When an O atom (bonded to 2 In and 2 Ga; 3.81 Å from the defect) at interstitial H (charge -1; as a hydroxyl; nearest metals In at 2.6 Å, Zn at 2.6 Å, Ga at 2.7 Å, Ga at 2.8 Å and In at 3.0 Å) in InGaZnO4 with an amorphous structure is calculated with LAK on r²SCAN geometries (remark: such values missed their lab check; a learned potential made the glass; metals trap two of the electrons, and in HSE06 such forms are almost never as stable as charge +1; includes a lasting rearrangement of the glass), the C_Q(¹⁷O) is 2.02 MHz.